Computed values

polar orthorhombic (Pca21) HfO₂ with Ce on 9.38% of the cation sites, mechanically free, single SQS configuration Hf₂₉Ce₃O₆₄, uniform polarization flip, spacer layers turn polar and polar layers turn into spacers
functional: r2SCAN+rVV10
remark: this method missed its lab check; another path to the same state is lower; real films switch at far lower fields
intrinsic coercive field from the path's steepest slope (forward): 15.2 MV/cm
intrinsic coercive field from the path's steepest slope (backward): 15.2 MV/cm

polar orthorhombic (Pca21) Hf0.5Zr0.5O2 with Lu on 12.5% of the cation sites and Nb on 12.5% of the cation sites, stress-free, one quasi-random Hf12Zr12Lu4Nb4O64 cell, uniform polarization reversal with oxygen crossing the cation planes, through Pbcm
functional: DFT (LDA)
remark: the same calculation in r2SCAN+rVV10 missed its lab check; real films switch at far lower fields
intrinsic coercive field from the path's steepest slope (forward): 16.5 MV/cm
intrinsic coercive field from the path's steepest slope (backward): 17.2 MV/cm

polar orthorhombic (Pca21) ZrO2 with Nb on 12.5% of the cation sites and N on 6.25% of the anion sites, stress-free, one quasi-random Zr28Nb4O60N4 cell, uniform polarization reversal with oxygen crossing the cation planes, through Pbcm
functional: DFT-PBEsol
remark: the same calculation in r2SCAN+rVV10 missed its lab check; real films switch at far lower fields
intrinsic coercive field from the path's steepest slope (forward): 13.3 MV/cm
intrinsic coercive field from the path's steepest slope (backward): 13.4 MV/cm

w-Al₀.₇₅Sc₀.₂₅N:(Be,O) with Be substituting 4.17% of cations and O substituting 4.17% of anions, zero stress, one Al₃₄Sc₁₂Be₂N₄₆O₂ SQS supercell, coherent switching path through the planar layered-hexagonal structure
functional: DFT-PBEsol
remark: the same calculation in r2SCAN+rVV10 missed its lab check; real films switch at far lower fields
intrinsic coercive field from the path's steepest slope (forward): 13.0 MV/cm
intrinsic coercive field from the path's steepest slope (backward): 12.7 MV/cm